{"compound": "amorphous InGaZnO4", "system": "O atom (neighbours Ga at 1.86 Å (which has 4 O), Zn at 2.03 Å (5 O), Zn at 2.05 Å (4 O), In at 2.21 Å (5 O); 2.35 Å from the defect) at interstitial H (charge -1; as H on metal; nearest metals Zn at 1.7 Å, In at 1.8 Å, Zn at 2.8 Å, In at 2.8 Å and Ga at 2.9 Å)", "method": "r2SCAN meta-GGA", "remark": "not checked against measurements; a learned potential made the glass; usually not the lowest form at this charge; without the cell's charged background, about 0.2 eV higher per unit of positive charge; with the core hole its sign may differ", "O 1s BE shift (initial state only) vs. mean O BE of the defect-free film [eV]": 0.29, "initial-state contribution to the O 1s binding energy shift, referenced to the same atom with no defect present [eV]": -0.38}